Computed values

Q: What does DFT (PBEsol) give for the (001) surface of TaPt2 (I4/mmm) (16.8 Å film)?
A: The electronic DOS in a window of about ±0.2 eV centered on the Fermi energy is 0.521 states/eV per atom.

Q: What does HSE03 give for Ag₃Te₂ (P4̄2₁m)?
A: The electronic DOS in a window of about ±0.2 eV centered on the Fermi energy is 0.661 states/eV per atom.

Task: estimate the r2SCAN+SOC result for the (110) surface of Nb3Au (P4/mmm) (9.5 Å film) (remark: doubtful).
Answer: electronic DOS in a window of about ±0.2 eV centered on the Fermi energy 0.945 states/eV per atom

Q: What does hybrid DFT (HSE06) give for Mg₂Ge (P6̄2m)?
A: The electronic DOS in a window of about ±0.2 eV centered on the Fermi energy is 0.158 states/eV per atom.